An O atom (bonded to 2 In and 1 Ga at 1.83 to 2.17 Å) in amorphous InGaZnO4 generated with a cooling rate of 270 K/ps (quenched, defect-free, sample ID 8) was studied in LAK on r2SCAN geometries (remark: such values missed their lab check; a learned potential made the glass), where its electric quadrupole coupling constant C_Q of the O-17 nucleus equals 4.72 MHz.
gaseous Hf(GeH3)Cl3 was studied in PBE0-D3(BJ), where its Hf-Ge internuclear separation (center-ligand) equals 2.717 angstrom, its Hf-Cl internuclear separation (center-ligand) equals 2.299 angstrom, its IAO partial charge of the central Hf atom equals 1.16 e and its central-atom Hf charge from Bader charge analysis equals 2.21 e.
Within r2SCAN+rVV10, wurtzite AlN alloyed with Gd at 16.7% of the cation sites ((0001) epitaxial film, biaxial strain of -3%, alloy modelled by one Al40Gd8N48 SQS, spatially uniform P reversal passing through hexagonal BN-like layers) is found to have a half of the polarisation reversal 2P_s along the c-axis of 136.6 μC/cm², an average displacement of the anions with respect to the cations of 1.305 angstrom and an effective anion charge averaged over the switching path of -2.89 e.
Within r2SCAN+rVV10, the reaction Zr(NMe2)4 → C8H23N4Zr* + H* (by C-H scission, on the surface's metal atoms; Zr(NMe2)4 = tetrakis(dimethylamido)zirconium) at a full inhibitor layer of aniline (bound by aniline → C6H6N* + ½ H2; 4.5 per nm²) on bare TiN(100) (1.78 nm² cell) (remark: an unconfirmed saddle) is found to have a length of the reacting C–H bond in the transition-state structure of 1.86 angstrom, a length of the reacting H–Ti bond in the transition-state structure of 1.89 angstrom and a length of the reacting C–Ti bond in the transition-state structure of 3.62 angstrom.
Within ωB97M-V//PBE0-D3(BJ), the gas-phase reaction TaCl5 + NH3 → TaCl4(NH2) + HCl (remark: not checked against measurements) is found to have a molar enthalpy of reaction, Δ_rH_m, at 298 K of 11.5 kJ/mol, a ΔG (298 K, 1 bar) of 11 kJ/mol, a ΔG (500 K, 1 bar) of 10 kJ/mol and a ΔG (700 K, 1 bar) of 8 kJ/mol.
Si-O bond breaking by OH⁻(aq) in SiO2 modeled as a Si(OSiH3)(OH)2-OSiH3 cluster (with 3 extra explicit water molecules and 1 M etchant, via an associative route) was studied in LC-ωPBE-D3(BJ)/SMD//B3LYP-D4 (remark: this method missed its lab check), where its G_rel of the reactant complex (RC) at 25 °C, with the infinitely separated reactants set to zero equals -9.5 kJ/mol, its first transition-state free energy with respect to infinitely separated reactants (silicon–oxygen bond formation and hydrogen transfer, 25 °C) equals 48.9 kJ/mol, its relative Gibbs energy of the intermediate adduct (25 °C, separated reactants taken as zero) equals 7.7 kJ/mol, its Gibbs free energy change ΔG on going from the separated reactants to the second TS (Si–O scission) at 25 °C equals 35.1 kJ/mol and its Gibbs energy ΔG of the post-reactive complex relative to the reactants at infinite separation (25 °C) equals -9.1 kJ/mol.
An O atom (bonded to 1 In, 1 Ga and 2 Zn at 1.96 to 2.23 Å) in non-crystalline In–Ga–Zn oxide with [In]:[Ga]:[Zn] = 4:1:1 (quenched, defect-free, sample ID 3) was studied in LAK on r2SCAN geometries (remark: such values missed their lab check; a learned potential made the glass; the sign means little, as η is near 1), where its electric quadrupole coupling constant C_Q of the O-17 nucleus equals -1.86 MHz.
Within r²SCAN, an O atom (bonded to 2 Ga; 3.53 Å from the defect) at interstitial H (charge -1; as H on metal; nearest metals Ga at 1.6 Å, Ga at 2.5 Å, Zn at 2.8 Å, Zn at 2.9 Å and Zn at 3.4 Å) in amorphous In-Ga-Zn oxide (In:Ga:Zn = 1:3:2) (remark: not checked against measurements; a learned potential made the glass; usually not the lowest form at this charge; includes a lasting rearrangement of the glass; without the cell's charged background, about 0.2 eV higher per unit of positive charge; with the core hole its sign may differ) is found to have an initial-state O 1s core-level binding energy shift relative to the O average in the defect-free film of -0.86 eV and an initial-state ΔBE(O 1s) vs. the same atom without the defect of -0.07 eV.